DFT results

Formula; Case; Method; Remark; Result
wurtzite Al0.75Sc0.25N with Zr on 6.25% of the cation sites and compensating vacancies on 2.08% of the cation sites; (0001) film at 0% biaxial strain, one quasi-random Al32Sc12Zr3N48 cell; GGA-PBEsol; not checked against measurements; "cell length a 3.284 Å; c 4.908 Å"
anatase TiO2 co-doped with 2 Sc and 1 Mo on Ti sites per 8 formula units; stress-free Cm phase, most stable arrangement tested, ideal anatase frame with a ≤ b; GGA-PBEsol; not checked against measurements; "a-axis length 3.809 Å; cell parameter along the b axis 3.817 Å; lattice constant c 9.830 Å; volume per f.u. 35.73 Å³; maximum absolute deviation of the lattice angles α, β, γ from 90° 0.1 °"
scandium-doped AlN, hexagonal BN-like polymorph with planarity enforced, 25% cation-site doping; epitaxially strained to the (0001) plane of the wurtzite phase at 0% biaxial strain, single Al36Sc12N48 SQS; GGA-PBEsol; not checked against measurements; "cell length a 3.226 Å; c 4.447 Å"
wurtzite AlN with Mg on 16.7% of the cation sites and Zr on 16.7% of the cation sites; (0001) film at +3% biaxial strain, one quasi-random Al32Mg8Zr8N48 cell; r²SCAN; not checked against measurements; "cell length a 3.344 Å; c 4.877 Å"
cation-deficient wurtzite Ga0.75Sc0.25N with 2.08% of cation sites vacant to compensate O on 6.25% of anion sites; fully relaxed Ga35Sc12N45O3 supercell, one special quasi-random structure; LDA; not checked against measurements; "cell length a 3.240 Å; c 5.146 Å"
random zinc-blende ZnSe0.25S0.75 alloy; -; r²SCAN; -; "unit cell parameter a 5.458 Å; mean nearest-neighbour Se-Zn distance 2.434 Å; mean nearest-neighbour S-Zn distance 2.341 Å"
Lu-doped polar orthorhombic ZrO2 (Pca2₁) with Lu on 12.5% of cation sites and charge-compensating vacancies on 3.12% of O sites; fully relaxed Zr28Lu4O62 supercell, one special quasi-random structure; r²SCAN+rVV10; not checked against measurements; "cell length a 5.254 Å; unit-cell edge b 5.098 Å; c 5.122 Å"
Ba-doped polar orthorhombic HfO2 (Pca2₁) with Ba on 3.12% of cation sites and charge-compensating vacancies on 1.56% of O sites; (111) film, in-plane biaxial strain 0%, a single quasi-random Hf31BaO63 configuration; GGA-PBEsol; not checked against measurements; "cell length a 5.249 Å; unit-cell edge b 5.021 Å; c 5.065 Å"